clean molybdenum (110) surface, H2 adsorbed on a full inhibitor layer of aniline (bound by aniline → C6H6N* + ½ H2; 2.6 per nm²), 1.54 nm² cell; RPBE//r²SCAN+rVV10 (remark: r2SCAN+rVV10 missed its lab check on layers' densities and losses); molecular adsorption energy (negative if bound): 0.02 eV
Si(100)-2×1:H, with a single H on every dimer atom, reaction Si-H* + MoCl5 → Si-MoCl4* + HCl at a full inhibitor layer of butylphosphonic acid (bound by BuPO3H2 + H* → PC4H10O3* + H2; 5.1 per nm²), less one molecule per cell,, 1.18 nm² cell; r²SCAN+rVV10 (remark: not checked against measurements); reaction energy (from the separated reactants to the adsorbed products): 2.17 eV
a-InGaZnO (In:Ga:Zn = 2:3:1), O atom (bonded to 1 In and 2 Ga; 2.77 Å from the defect) at interstitial H (charge -1; as H on metal; nearest metals Ga at 1.6 Å, In at 2.2 Å, Ga at 3.0 Å, Zn at 3.0 Å and Ga at 3.3 Å); LAK on r²SCAN geometries (remark: such values missed their lab check; a learned potential made the glass; usually not the lowest form at this charge; includes a lasting rearrangement of the glass); quadrupole coupling C_Q of ¹⁷O: 4.41 MHz
a-InGaZnO (In:Ga:Zn = 1:1:2), O atom (bonded to 1 In, 1 Ga and 1 Zn at 1.88 to 2.15 Å), defect-free, quenched sample 3; LAK on r²SCAN geometries (remark: such values missed their lab check; a learned potential made the glass); quadrupole coupling C_Q of ¹⁷O: 3.66 MHz
TiN(111) covered by 2/3 ML O + 1/3 ML OH, both on the N sites that continue the bulk lattice, B atom (bonded to 3 Cl, and to O of the surface) of intact adsorbed BCl3, coverage 1.08 per nm²; r²SCAN+rVV10 (remark: an idealized termination); bond length B-Cl: 1.88 Å; bond length B-O (to the surface): 1.47 Å; height above the adsorbate-free surface's top heavy atom: 1.7 Å
Mo/Ru(2 ML)/Ir(111) (single adatom, pseudomorphic film); DFT-PBEsol (remark: not checked against measurements; the added element's arrangement is assumed); hopping diffusion barrier in the easiest direction: 0.581 eV
IGZO (InGaZnO4) (P2/m), Sn_Ga-V_Zn associate, Ga and Zn ordered in rows, charge -1; DFT-r2SCAN (remark: such values missed their lab check); initial-state O 1s binding-energy shift from the perfect crystal (one atom 1.4 Å from the defect's centre): -0.43 eV; initial-state O 1s binding-energy shift from the perfect crystal (one atom 1.6 Å from the defect's centre): -0.39 eV; initial-state O 1s binding-energy shift from the perfect crystal (one atom 2.7 Å from the defect's centre): -1.13 eV; initial-state O 1s binding-energy shift from the perfect crystal (one atom 2.8 Å from the defect's centre): -0.12 eV; initial-state O 1s binding-energy shift from the perfect crystal (one atom 2.9 Å from the defect's centre, the lower in value of 2 sorts there): -1.20 eV; initial-state O 1s binding-energy shift from the perfect crystal (one atom 2.9 Å from the defect's centre, the higher in value of 2 sorts there): 0.02 eV
bare AlN(10-10), Si atom (in ClH2Si; bonded to 2 H and Cl, and to N of the surface) of reacted SiH2Cl2 (split into ClH2Si (on Al and N) and Cl (on Al)), coverage 1.08 per nm²; PBEsol ΔSCF on r²SCAN+rVV10 geometries (remark: not checked against measurements; other products may be lower); core-level Si 2p3/2 binding-energy shift (relative to Si bonded to 2 H and 2 Cl in gaseous SiH2Cl2): -2.04 eV
Si-terminated IrSi(011) slab with one Ta atom substituted for Si in its uppermost atomic plane, axes b < a < c; rev-vdW-DF2 (remark: this method missed its lab check on pure metals; reference state: a whole plane shifted sideways, so it may depend on the slab's size); segregation energy (from the like site 4.5 Å deep, negative if this site is favored): 0.48 eV
aqueous half-reaction [CrF2(H2O)4]⁺ + e⁻ ⇌ [CrF2(H2O)3] + H2O; r²SCAN-D4/SMD//B3LYP-D4 with 12 explicit outer waters (remark: the method's mean absolute error on like measurements is 0.30 V); standard reduction potential vs SHE: -0.99 V
reaction Ta(N(CH3)2)(NH3)* → Ta(HN(CH3)2)(NH2)* on N-terminated ε-TaN(10-11); harmonic transition-state theory on RPBE//rev-vdW-DF2; log10 of the forward rate constant in s⁻¹ (200 °C): 4.2; log10 of the forward rate constant in s⁻¹ (300 °C): 5.6; log10 of the forward rate constant in s⁻¹ (400 °C): 6.6; log10 of the backward rate constant in s⁻¹ (300 °C): 4.7
parallel bilayer InSe with AbbA BccB stacking, under a vertical pressure of 1 GPa, sites lettered from the bottom, anions in capitals; rev-vdW-DF2 (remark: not checked against measurements); valence band maximum relative to the vacuum above: -5.781 eV; conduction band minimum relative to the vacuum above: -4.894 eV
amorphous Si3N4 with 4.3 NH2 and 4.3 NH per nm², (2,4-dimethylpentadienyl)(ethylcyclopentadienyl)ruthenium adsorbed on a full inhibitor layer of acetylacetone (enol) (bound by Hacac + NH2* → C5H7O2* + NH3; 3.4 per nm²), less one molecule per cell,, 1.16 nm² cell, gas at 10 Pa; transition-state theory on HSE06-D3(BJ)//r²SCAN+rVV10 (remark: not checked against measurements; crowded by its periodic images; one patch of a glass that a learned potential made; the slab has a lower form; with estimated vibrations); log10 of the equilibrium fractional coverage by the intact molecule, ignoring reactions (250 °C): -7.3
oxidative addition Rh(acac)(cod)(g) + Si2H6(g) → Rh(SiH3)2(acac)(cod)(g), acac: acetylacetonate, cod: 1,5-cyclooctadiene; ωB97X-D3(BJ); Hirshfeld charge on the Rh in the first reactant: 0.34 e; Si-Si distance (reacting bond in the second reactant): 2.33 Å; Si-Si Mayer bond order (reacting bond in the second reactant): 0.95; Hirshfeld charge on the Si at the reaction site in the second reactant: 0.2 e
the gas-phase dissociative electron attachment e⁻ + HfCp2Br2 → HfCpBr2 + Cp⁻; r²SCAN-D4//ωB97X-D3(BJ) (remark: not checked against measurements); thermochemical threshold energy at 0 K: 2.03 eV
graphite(0001) slab, one impact of a neutral 14 eV Ar atom, incident at 45° from the normal, on a line that passes 2.00 Å from C at the top and 1.01 Å from C at the top, slab at 0 K, depths below the host's highest atom, negative above it; r²SCAN molecular dynamics (remark: one trajectory, not a mean); depth of the projectile (at 1.3 fs): -3.45 Å; depth of the projectile (at 9.2 fs): -2.99 Å; depth of the projectile (at 17.2 fs): -2.54 Å; depth of the projectile (at 25.3 fs): -2.10 Å; depth of the projectile (at 34.4 fs): -1.74 Å; depth of the projectile (at 38.6 fs): -1.65 Å